Calculated properties

With ωB97M-V/SMD//B3LYP-D4 with no outer waters, we obtain for C6H6O3 in aqueous solution (singlet, protonated at phenolic O; ligand, in any protonation state: maltolate) a charge of the most negative donor atom in the intrinsic atomic orbital basis of -0.65 e and a most positive IAO partial charge among the hydrogen atoms of 0.414 e. With CCSD(T)//ωB97X-D3(BJ), we obtain for gaseous GaMe3(AsH3) (name: (arsine)trimethylgallium) (remark: not checked against measurements) a vertical IE of 9.14 eV and an adiabatic ionization energy (AIE) of 8.11 eV. Calculations on the dissociation of adsorbed cyclo[CH(SiH2)CHCHCHCH] into adsorbed Cp and SiH2 on the Si-terminated TiSi(210) surface (lattice parameters b < c < a) with harmonic transition-state theory on r2SCAN+rVV10//rev-vdW-DF2 (remark: the same calculation in rev-vdW-DF2 missed its lab check on barriers; the saddle is mainly another motion than the bond's breaking) yield a log₁₀ of the forward rate constant kf (s⁻¹) at 200 °C of 6.0, a log₁₀ of the forward rate constant kf (s⁻¹) at 300 °C of 7.2, a log₁₀ of the forward rate constant kf (s⁻¹) at 400 °C of 8.0 and a log10 of the reverse rate constant in s⁻¹ at 300 °C, per site at unit coverages of 3.4. With transition-state theory on rev-vdW-DF2//r2SCAN+rVV10, we obtain for the reaction N-H* + MoCl5 → N-MoCl4* + HCl at a full inhibitor layer of benzenethiol (bound by PhSH + NH2* → C6H5S* + NH3; 3.4 per nm²) on a-Si3N4 with 4.3 NH2/nm² and 4.3 NH/nm² (1.16 nm² periodic slab, gas held at 10 Pa) (remark: not checked against measurements; its edge-sharing tetrahedra may be unusually reactive; one patch of a glass that a learned potential made; the slab has a lower form; with estimated vibrations) a log10 of the surface reaction rate constant relative to the adsorbed state, k in s⁻¹, T = 400 °C of -8.1. With ωB97M-V//ωB97X-D3(BJ), we obtain for the gas-phase dissociation MoO2Cl(OtBu) → MoOCl(OtBu) + O (remark: not checked against measurements) a bond dissociation energy (BDE) at 0 K of 6.07 eV. Calculations on the bimolecular gas-phase exchange GeCl4 + BH3 → GeHCl3 + BH2Cl with transition-state theory with Eckart tunneling on PBE0-D3(BJ)//ωB97X-D3(BJ) (remark: not checked against measurements) yield a log10 of the bimolecular rate constant in cm³/(molecule·s) at 100 °C (high-pressure limit) of -16.9, a log10 of the bimolecular rate constant in cm³/(molecule·s) at 200 °C (high-pressure limit) of -16.0, a log10 of the bimolecular rate constant in cm³/(molecule·s) at 300 °C (high-pressure limit) of -15.4 and a log10 of the bimolecular rate constant in cm³/(molecule·s) at 400 °C (high-pressure limit) of -15.0. Calculations on an In atom (bonded to 5 O at 2.12 to 2.19 Å) in amorphous InGaZnO4 quenched at 270 K/ps (defect-free, melt-quenched sample 1) with r²SCAN (remark: such values missed their lab check, which had only other elements; a learned potential made the glass; the sign means little, as η is near 1) yield a C_Q (e²qQ/h) of ¹¹⁵In of -172 MHz and an asymmetry parameter η of the electric field gradient tensor of 0.92. With HISS, we obtain for magnesium in place of indium plus added hydrogen close to where amorphous Al2O3 meets the (001) surface of bixbyite-phase In2O3 (3.8 Å inside the bixbyite In2O3 layer, measured from interface 1) (remark: one site in one model; the passivant doesn't stay bonded at the defect; the same calculation in HSE06 missed its lab check) an ε(+2/0) above EV of bixbyite In2O3 of 1.13 eV.